Compound & Symmetry & Functional & Remark & Magnetic moment [μB/atom] \\
\hline
rhombohedral InSnAsSe & R3m, rhombohedral & HSE06+D3 & - & 0.00 \\
trigonal LaHfTaO$_6$ & P312, trigonal & r2SCANh & - & 0.00 \\
trigonal Pd$_5$CuZn$_3$ & P-31m, trigonal & r2SCAN meta-GGA & - & 0.00 \\
monoclinic ZnWO$_4$ (zinc tungsten oxide) & C2/m, monoclinic & r2SCANh & - & 0.00 \\
Nb6N7 & R-3 & DFT (PBEsol) & - & 0.00 \\
hexagonal CaCuZn$_4$ & P-6m2, hexagonal & DFT (PBEsol) & - & 0.00 \\
CoMn3N4 & Pm-3m & r2SCAN meta-GGA & - & 0.34 \\
MgBe4S5 & P21 & r2SCAN+rVV10 & - & 0.00 \\
cubic CaMo$_2$O$_4$ & Fd-3m, cubic & r2SCAN+U & - & 0.00 \\
cubic Sc$_3$ZnO & Pm-3m, cubic & r2SCAN meta-GGA & - & 0.00 \\
rhombohedral Sc$_3$BN & R-3m, rhombohedral & DFT (PBEsol) & the magnetic order is undecided & 0.04 \\
cubic SrTcO$_3$ & - & r2SCAN meta-GGA & - & 0.00 \\
orthorhombic LaB$_3$O$_6$ (lanthanum metaborate) & Pca2$_1$, orthorhombic & HSE06 hybrid DFT & - & 0.00 \\
rhombohedral La$_6$TeO$_{12}$ & R-3, rhombohedral & r2SCAN meta-GGA & - & 0.00 \\
monoclinic BeCrP$_2$O$_7$ & P2$_1$, monoclinic & r2SCAN+U & the magnetic order is undecided & 0.36 \\
tetragonal K$_2$LiAgTeSe & P4/nmm, tetragonal & r2SCAN meta-GGA & - & 0.00 \\
AgMg2InSe4 & Cm & r2SCAN+rVV10 & - & 0.00 \\
monoclinic Ge$_7$Se & C2/m, monoclinic & HSE06 hybrid DFT & - & 0.00 \\
tetragonal BaTiSb & P4/nmm, tetragonal & r2SCAN meta-GGA & - & 0.31 \\
hexagonal AgTiS$_2$ & P6$_3$/mmc, hexagonal & DFT (PBEsol) & - & 0.00 \\
hexagonal Zr$_3$Se$_2$S & P-62m, hexagonal & r2SCAN+rVV10 & - & 0.00 \\
monoclinic Na$_3$Ga$_2$V$_3$O$_{12}$ & C2/c, monoclinic & r2SCAN+U & - & 0.00 \\
hexagonal TiP (titanium(III) phosphide) & P6$_3$/mmc, hexagonal & r2SCAN meta-GGA & - & 0.00 \\
ZrNbN2 & P63/mmc & r2SCAN meta-GGA & - & 0.00 \\
triclinic Ca$_4$LaBiTa$_2$O$_{12}$ & P1, triclinic & r2SCAN meta-GGA & - & 0.00 \\
Cd2Ni2SnSbO8 & P2/m & r2SCAN meta-GGA & - & 0.00 \\
monoclinic CdZnP$_4$ & Cc, monoclinic & r2SCAN meta-GGA & - & 0.00 \\
rhombohedral Li$_5$SrMgBi$_2$Sb & R3m, rhombohedral & HSE06+D3 & - & 0.00 \\
LiInS2 & Pna21 & r2SCAN meta-GGA & - & 0.00 \\
orthorhombic Cu$_2$SbTeSe$_2$ & Imm2, orthorhombic & r2SCAN meta-GGA & - & 0.00 \\
SmNi2As2 & I4/mmm & r2SCAN+rVV10 & 4f moments left out & 0.00 \\
orthorhombic Mg$_3$TiSn$_2$N$_6$ & Pmc2$_1$, orthorhombic & r2SCAN meta-GGA & - & 0.00 \\